First-principles data

[r²SCAN] langasite-type Ba3Ga3NbSi2O14, at T = 600 K: phonon frequency below which 50% of the heat is carried = 46 cm^-1, phonon frequency below which 90% of the heat is carried = 192 cm^-1
[r²SCAN] trigonal BaSnTeO6 (P-31c), at T = 600 K: phonon frequency below which 50% of the heat is carried = 63 cm^-1, phonon frequency below which 90% of the heat is carried = 237 cm^-1